{"compound": "HfZr4O10", "space_group": "I4/mmm", "system": "-0.75% biaxial strain in the (001) plane", "method": "SCAN", "directionally averaged hole effective mass (harmonic mean) [mₑ]": 0.725}
{"compound": "rhombohedral potassium metaarsenite (KAsO2)", "space_group": "No. 166", "method": "PBE", "directionally averaged hole effective mass (harmonic mean) [mₑ]": 2.281}
{"compound": "anhydrite (anhydrous calcium sulfate)", "space_group": "No. 63", "system": "(100) biaxial strain, ε∥ = +1%, ε⊥ = 0", "method": "optB88-vdW", "directionally averaged hole effective mass (harmonic mean) [mₑ]": 3.211, "energy difference ΔE with respect to the unstrained lattice [meV atom⁻¹]": 1.521, "mean in-plane normal stress in the tension-positive convention [GPa]": 1.823}
{"compound": "monoclinic GeZr2O6", "space_group": "No. 5", "system": "+1.5% [001] uniaxial strain", "method": "mBJ", "remark": "doubtful", "directionally averaged hole effective mass (harmonic mean) [mₑ]": 5.464}
{"compound": "BaSrTi2O6", "space_group": "P4/mmm", "system": "+2% uniaxial strain along [110], other dimensions held", "method": "PBE", "remark": "doubtful", "directionally averaged hole effective mass (harmonic mean) [mₑ]": 1.210}
{"compound": "rhombohedral ordered Sc0.6In0.4N", "space_group": "No. 166", "system": "under biaxial strain of +3% in the (0001) plane", "method": "PBEsol", "directionally averaged hole effective mass (harmonic mean) [mₑ]": 0.611, "energy difference ΔE with respect to the unstrained lattice [meV atom⁻¹]": 27.50, "mean in-plane normal stress in the tension-positive convention [GPa]": 12.09}
{"compound": "gamma-Si3N4", "space_group": "Fd-3m", "system": "-0.75% biaxial strain in the (001) plane", "method": "r2SCAN+D3(BJ)", "remark": "doubtful", "directionally averaged hole effective mass (harmonic mean) [mₑ]": 0.865}
{"compound": "ordered W0.5Mo0.5S1.25Se0.75", "system": "ultrathin sheet, uniaxially strained in-plane by +2.4%, normal to a shortest lattice vector", "method": "GFN1-xTB (tight binding)", "directionally averaged hole effective mass (harmonic mean) [mₑ]": 1.326, "energy difference ΔE with respect to the unstrained lattice [meV atom⁻¹]": 4.849, "in-plane uniaxial stress (+ tensile, − compressive) [N/m]": 2.045}
{"compound": "orthorhombic ordered Ba0.5Sr0.5ZrO3", "space_group": "No. 38", "system": "+1.5% shear, axes [010] and [001]", "method": "PBE", "remark": "doubtful", "directionally averaged hole effective mass (harmonic mean) [mₑ]": 1.445}
{"compound": "orthorhombic ScInAlN3", "space_group": "No. 44", "method": "PBEsol", "directionally averaged hole effective mass (harmonic mean) [mₑ]": 0.522}
{"compound": "monoclinic AlB7N8", "space_group": "No. 8", "system": "under an applied pressure of 2 GPa", "method": "r2SCAN+D3(BJ)", "remark": "doubtful", "directionally averaged hole effective mass (harmonic mean) [mₑ]": 1.077}
{"compound": "monoclinic ordered Sn0.5Si0.5O2", "space_group": "No. 3", "system": "+1% [010] uniaxial strain", "method": "PBEsol+D3", "directionally averaged hole effective mass (harmonic mean) [mₑ]": 4.342}